## Y$_{2}$IrNi$_{3}$ (R$\bar{3}$m), V$_{Ni}^{0}$, 24-atom supercell
PBEsol results
density of states within about 0.4 eV of the Fermi level: 0.823 states/eV per atom

## MoAl(110) slab (Fd$\bar{3}$m), 6.5 Å thick film
EAM (force field) results
surface energy: 1.38 J/m²

## BiSb$_{3}$Te$_{6}$(010) slab (P2$_{1}$/m), 4.3 Å thick film
r²SCAN results
electron affinity: 3.98 eV

## LaTl$_{5}$Te$_{4}$(010) slab (C2/m), 6.9 Å thick film
r²SCAN results
ionization potential: 4.41 eV

## BaRhGe$_{3}$(100) slab (I4mm), 9.0 Å thick film
r²SCAN results
work function: 3.49 eV

## MgNb$_{2}$Ir$_{2}$ (P4/mbm)
OFR2 results
density of states within about 0.2 eV of the Fermi level: 0.667 states/eV per atom

## Sr$_{2}$HgPBi (P$\bar{1}$), As$_{Bi}$, on 1 of 6 sublattice sites
r²SCAN results
substitution energy: -0.23 eV

## SrAuP (I-4m2), neutral P-on-Au antisite, 30-atom cell
PBEsol results
density of states within about 0.4 eV of the Fermi level: 0.283 states/eV per atom